r2SCAN run on Ta₃WMo₂, (100) thin film, approximately 9 Å thick, indexed in the ordered unit cell, with Nb on the outermost Mo sites finished: work function Φ = 4.9 eV
r2SCAN+SOC run on CaLa4Zn5 (space group P4/mmm), (110) surface, 5.2 Å film finished: work function Φ = 2.8 eV
PBEsol run on EuPtGe(001) (space group P2₁3), 9.7 Å thin film (remark: doubtful: the cells may differ in a second way, such as a distortion that only some of them made, so their differences needn't come from the stated change) finished: work function Φ = 3.8 eV
PBEsol run on VHf₂TaC₄(112̄0) (space group R3̄m), 7.9 Å thin film finished: work function Φ = 3.8 eV
rev-vdW-DF2 run on Nb₃Mo₂Ru, (010) thin film, film thickness ~14 Å, {110}-oriented with respect to the parent cubic axes finished: work function Φ = 4.6 eV
v2-sregTM run on Ti3In (space group Fm-3m), (110) surface, 4.6 Å film (remark: doubtful: the cells may differ in a second way, such as a distortion that only some of them made, so their differences needn't come from the stated change) finished: work function Φ = 4.0 eV
HSE06 run on Cu₈In(110) (space group I4/mmm), 11.0 Å thin film finished: work function Φ = 4.2 eV
HISS run on La₄Cu₂O(100) (space group I4/mmm), 12.3 Å thin film finished: work function Φ = 2.5 eV
HSE06 run on Ni4Au2Sn7 (space group C2/m), (100) surface, 19.7 Å film finished: work function Φ = 4.5 eV
HSE06 run on Ti₄SiC₂Sb(112̄0) (space group P6̄m2), 7.8 Å thin film finished: work function Φ = 3.7 eV
HISS run on TiTaPtAl₃(010) (space group Amm2), 11.6 Å thin film finished: work function Φ = 4.3 eV
HSE06 run on Ti2SiAsTe2, sheet finished: work function Φ = 4.8 eV
GAM run on NbPt₂, (110) thin film, ~10 Å thick, outermost Nb replaced by Hf finished: work function Φ = 4.3 eV
HSE06 run on Ta₅NbMo₆(001) (space group Immm), 13.5 Å thin film finished: work function Φ = 4.7 eV
LDA run on PdCu₂Sn₄(101̄1) (space group R3̄m), 7.3 Å thin film finished: work function Φ = 4.3 eV
r2SCAN run on NbWPd₂Si₂(010) (space group P2₁/m), 5.5 Å thin film finished: work function Φ = 4.6 eV
HSE06 run on HfIn2, (010) film, about 14 Å thick, with Al for the outermost In finished: work function Φ = 4.0 eV
r2SCAN run on TiCoSi (space group P21/m), (010) surface, 7.3 Å film finished: work function Φ = 4.5 eV
HISS run on YFePdSi₂(100) (space group I4̄m2), 9.9 Å thin film (remark: doubtful) finished: work function Φ = 4.3 eV
PBEsol run on U₂Cu₄As₅(101) (space group I4/mmm), 11.7 Å thin film finished: work function Φ = 4.3 eV
PBEsol run on Ba₃Al₂GeSi(010) (space group Imm2), 12.5 Å thin film finished: work function Φ = 3.1 eV
r2SCAN run on BaSnCuSe₃, (001) thin film, approximately 9 Å thick, indexed in the ordered unit cell, with Te on the outermost Se sites finished: work function Φ = 4.9 eV
r2SCAN run on InGeTe₃, P(Te) center in a sheet, 4.17% P-doped finished: work function Φ = 5.6 eV
optPBE-vdW run on RuCo₃(112̄0) (space group P6̄m2), 5.1 Å thin film finished: work function Φ = 4.7 eV